First-principles data

At the r2SCAN level, KAg23GdAl7F48 (#1) shows a volume of 13.3 Å³/atom.
According to r2SCAN, Cr2W10N13 (P4/mbm) has an energy of formation of -0.47 eV/atom.
At the r2SCAN level, La12AuTa3O28 (110) (#10) (remark: may be polar) shows a surface energy of 1.05 J/m2.
According to r2SCAN, Tb4Zr2N5 (R-3m) (remark: 4f moments left out) has a net moment of 0.03 μB/atom.
According to r²SCAN+U, Cs2NaCeF6 (#225) has an energy of formation of -3.56 eV/atom.
At the r2SCAN level, the (110) surface of Sc2OsGa (Fm-3m) shows a work function of 3.90 eV.
According to r²SCAN+rVV10, Be2InAsTe2 (#36) has a shear modulus of 36 GPa and a Young's modulus of 90 GPa.
At the r2SCAN level, Ti2Co3Ni3 (#187) shows a net moment of 0.40 μB/atom.
At the r2SCAN level, TlGaF4 (001) (#140) shows an ionization energy of 6.59 eV.
At the r²SCAN+rVV10 level, Rb6Bi7Te14 (01-13) (#164) shows a surface energy of 0.41 J/m2.
At the LDA level, platinum shows a density of 21.95 g/cm³, an energy above competing phases of 0 meV/atom and a states at Fermi level of 1.88 per eV per atom. As measured, Pt (Fm-3m) has a density of 21.45 g/cm³ (pure).
According to r2SCAN, Rb3TaO4 (#62) has an energy of formation of -2.42 eV/atom.